Calculated properties

1. TiAs in P-6m2, -3% biaxial strain in the (0001) plane, other dimensions held: AM05 density of states within about 0.2 eV of the Fermi energy 1.067 states/eV per atom, mean carrier speed at the Fermi energy 2.409 10⁵ m/s, spin polarization near the Fermi level -19.99 %, largest on-site spin moment 0.390 Bohr magnetons, strain energy 23.24 meV/atom, ⟨σ∥⟩ (tension positive) -7.513 GPa
2. TaRuCoCu in F-43m: HSE06 hybrid DFT density of states within about 0.2 eV of the Fermi energy 0.569 states/eV per atom, mean carrier speed at the Fermi energy 4.546 10⁵ m/s